{"formula": "orthorhombic Cu9Ag", "sg": "Pmmm", "xc": "r2SCAN", "Cu 3d PDOS at E_F (states/eV/Cu atom)": 0.095, "Ag 4d PDOS at E_F (states/eV/Ag atom)": 0.047}
{"formula": "orthorhombic TlAuBr3", "sg": "Cmc21", "xc": "r2SCAN+rVV10", "Tl 6s PDOS at E_F (states/eV/Tl atom)": 0.002, "Tl 6p PDOS at E_F (states/eV/Tl atom)": 0.004, "Au 5d PDOS at E_F (states/eV/Au atom)": 0.16, "Br 4p PDOS at E_F (states/eV/Br atom)": 0.11}
{"formula": "hexagonal MgHfIn", "sg": "P63/mmc", "xc": "r2SCAN", "Hf 5d PDOS at E_F (states/eV/Hf atom)": 0.73, "In 5s PDOS at E_F (states/eV/In atom)": 0.005, "In 5p PDOS at E_F (states/eV/In atom)": 0.082}
{"formula": "orthorhombic Y3MgN", "sg": "Cmmm", "xc": "r2SCAN", "Y 4d PDOS at E_F (states/eV/Y atom)": 0.83, "N 2p PDOS at E_F (states/eV/N atom)": 0.044}
{"formula": "cubic CuRh5Se8", "sg": "F-43m", "xc": "r2SCAN", "Cu 3d PDOS at E_F (states/eV/Cu atom)": 0.14, "Rh 4d PDOS at E_F (states/eV/Rh atom)": 0.60, "Se 4p PDOS at E_F (states/eV/Se atom)": 0.36}
{"formula": "Mg2CuAu8", "sg": "Immm", "xc": "r2SCAN", "Cu 3d PDOS at E_F (states/eV/Cu atom)": 0.13, "Au 5d PDOS at E_F (states/eV/Au atom)": 0.063}
{"formula": "tetragonal Eu4Ir", "sg": "I41/amd", "xc": "r2SCAN", "Eu 5d PDOS at E_F (states/eV/Eu atom)": 0.52, "Eu 4f PDOS at E_F (states/eV/Eu atom)": 0.40, "Ir 5d PDOS at E_F (states/eV/Ir atom)": 0.23}
{"formula": "tetragonal YPd12Sn3", "sg": "P4/mmm", "xc": "r2SCAN", "Y 4d PDOS at E_F (states/eV/Y atom)": 0.15, "Pd 4d PDOS at E_F (states/eV/Pd atom)": 0.083, "Sn 5s PDOS at E_F (states/eV/Sn atom)": 0.014, "Sn 5p PDOS at E_F (states/eV/Sn atom)": 0.12}
{"formula": "tetragonal V14Cr", "sg": "P42/mnm", "xc": "r2SCAN", "V 3d PDOS at E_F (states/eV/V atom)": 0.64, "Cr 3d PDOS at E_F (states/eV/Cr atom)": 0.47}
{"formula": "YTh2P3", "sg": "Immm", "xc": "r2SCAN", "Y 4d PDOS at E_F (states/eV/Y atom)": 0.46, "Th 6d PDOS at E_F (states/eV/Th atom)": 0.60, "Th 5f PDOS at E_F (states/eV/Th atom)": 0.30, "P 3p PDOS at E_F (states/eV/P atom)": 0.086}
{"formula": "Y3IrIn3Ge2", "sg": "P-62m", "xc": "r2SCAN", "Y 4d PDOS at E_F (states/eV/Y atom)": 0.42, "Ir 5d PDOS at E_F (states/eV/Ir atom)": 0.16, "In 5s PDOS at E_F (states/eV/In atom)": 0.011, "In 5p PDOS at E_F (states/eV/In atom)": 0.12, "Ge 4s PDOS at E_F (states/eV/Ge atom)": 0.012, "Ge 4p PDOS at E_F (states/eV/Ge atom)": 0.066}
{"formula": "Pd4AgAl", "sg": "P4/mmm", "xc": "r2SCAN", "Pd 4d PDOS at E_F (states/eV/Pd atom)": 0.40, "Ag 4d PDOS at E_F (states/eV/Ag atom)": 0.060, "Al 3p PDOS at E_F (states/eV/Al atom)": 0.29}